formula; case; theory; remark; Zn 1s binding energy shift in the initial-state approximation, relative to the Zn mean in the pristine film [eV]; Zn 1s binding energy shift in the initial-state approximation, relative to the same atom without the defect [eV]
amorphous InGaZnO4 (a-InGaZnO4); "Zn atom (neighbours O at 1.92, 1.93 and 2.02 Å; H at 1.87 Å; nearest metal Ga at 2.93 Å; 1.87 Å from the defect) at an O vacancy holding one H (charge +1; as H on metal; the missing O was bonded to 2 In and 2 Zn; nearest metals Zn at 1.9 Å, In at 2.0 Å, In at 2.4 Å, Zn at 2.5 Å and Zn at 3.8 Å)"; r2SCAN; "not checked against measurements; a learned potential made the glass; without the cell's charged background, about 0.2 eV higher per unit of positive charge; with the core hole its sign may differ"; 0.52; 0.80